Computed values

BeMgSn2As4 in I-42m; HSE; calculated band-gap energy 0.87 eV
CdMn2SnO6 in R3; evGW@r²SCAN; calculated band-gap energy 2.68 eV